First-principles data

ordered SnSSe₀.₇₅Te₀.₂₅ (P3m1, trigonal) | LDA | formation energy -0.35 eV per atom
ordered Cd₀.₅Hg₀.₅S₀.₇₅Se₀.₂₅ (Amm2, orthorhombic), superlattice with 1/1 periodicity | r2SCAN (remark: doubtful: it includes the strain energy of another functional's geometry) | formation energy -0.48 eV per atom
Li4Ag2BiSb (P-4m2), 2 + 2 superlattice | r2SCAN | formation energy -0.46 eV per atom
ScSbSe₂Te, two-dimensional crystal | revTPSS (remark: doubtful: it includes the strain energy of another functional's geometry) | formation energy -0.83 eV per atom
BInP₂ (P4̄m2, tetragonal) | MS2 | formation energy 0.02 eV per atom
BiSbSeTe₂, two-dimensional crystal | r2SCAN+D3(BJ) | formation energy -0.21 eV per atom
ordered TiNiSi₀.₅Ge₀.₅ (R3m, rhombohedral), superlattice with 2/2 periodicity | PBE | formation energy -0.70 eV per atom
ordered Al₀.₅In₀.₅BSb₂ (P4̄m2, tetragonal), superlattice with 1/1 periodicity | PBE | formation energy 0.34 eV per atom
InAlNSb (P3m1, trigonal) | SevenNet-0 (machine-learned potential) | formation energy -0.01 eV per atom
YRhAs (I4₁md, tetragonal) | r2SCAN | formation energy -1.24 eV per atom
PbSnSSe (P4/mmm, tetragonal) | r2SCAN | formation energy -0.52 eV per atom
FeCoNi (I4mm) | PET-OMat-S (machine-learned potential) | formation energy -0.01 eV per atom
ordered Rb₀.₂₅Na₀.₂₅Li₀.₅Se (P6̄m2, hexagonal), superlattice with 3/3 periodicity | PBEsol | formation energy -0.72 eV per atom
TaAsP (P2/c), 2 + 2 superlattice | PBE | formation energy -0.57 eV per atom
ordered K₀.₅Li₀.₅Ta₀.₅Nb₀.₅O₃ (R3, rhombohedral), superlattice with 1/1 periodicity | PBEsol | formation energy -2.63 eV per atom
ordered LiAlPI₀.₅Br₀.₅ (P3m1, trigonal), superlattice with 1/1 periodicity | PBEsol | formation energy -0.19 eV per atom
Ca2N (R-3m) | optB88-vdW | formation energy -0.94 eV per atom
HfGeSi₂O₈ (Pmm2, orthorhombic), superlattice with 2/2 periodicity | PBE (remark: doubtful: it includes the strain energy of another functional's geometry) | formation energy -2.47 eV per atom
Ru4CuNi (P-3m1), 1 + 1 superlattice | r2SCAN (remark: doubtful: it includes the strain energy of another functional's geometry) | formation energy 0.19 eV per atom
CrMoN₂ (P3̄m1, trigonal) | LDA (remark: doubtful: it includes the strain energy of another functional's geometry) | formation energy -0.84 eV per atom
PdPtAu₂ (P6̄m2, hexagonal), superlattice with 3/3 periodicity | PBEsol | formation energy 0.01 eV per atom
CaAlIn (P4̄m2, tetragonal), superlattice with 2/2 periodicity | r2SCAN | formation energy -0.39 eV per atom
Zn₂AsBr, two-dimensional crystal | PBE+D3(BJ) | formation energy -0.28 eV per atom
HfZrCN (P3m1, trigonal), superlattice with 1/1 periodicity | PBE | formation energy -1.22 eV per atom